formula & symmetry & system & functional & remark & result \\
\hline
AcKCl4 & P4/mmm & - & HSE & - & lattice parameter a 4.995 Å; length of lattice vector c 7.462 Å \\
Al3In2P4Sb(010) surface & Cm & 4.1 Å film & GGA-PBEsol & - & conduction band minimum below the vacuum level 3.73 eV \\
LiLa2FeO6 & R-3 & - & WC & not the ground state & maximum spin magnetic moment on a single atom 2.296 Bohr magnetons \\
Zn8S4Se3Te & P3m1 & Br_S defect (site 3 of 4), 1 in 12 & r²SCAN & - & energy of substitution 1.95 eV \\
TlNi3Y2Ge4 & P-4m2 & - & GGA-PBEsol & - & density of states within about 0.4 eV of the Fermi energy 0.378 states/eV per atom \\
Bi4Ba10O3 & I4/mmm & - & optB88-vdW & - & density of states within about 0.4 eV of the Fermi energy 0.461 states/eV per atom \\
Pd2Ca2Si & Fdd2 & neutral V_Si defect, 30-atom cell, from the pure elements & MACE-MPA-0 (machine-learned potential) & - & energy of formation 2.08 eV \\
AuCu2InS4 & I-42m & neutral Cu vacancy, 32-atom cell, from the pure elements & r²SCAN+SOC & - & energy of formation 1.67 eV \\